Computed values

compound; case; method; d_min(Sb-W) at the Sb solute [Å]; d_min(Sb-Si) at the Sb solute [Å]; net Bader charge of the Sb solute [e]; Voronoi cell volume of the Sb solute [Å3]
Sb substituting for Si at the (114)[1-10] symmetric tilt grain boundary in C11b WSi2; most stable site, one solute atom per 0.82 nm²; r2SCAN; 2.60; 2.75; -0.07; 15.9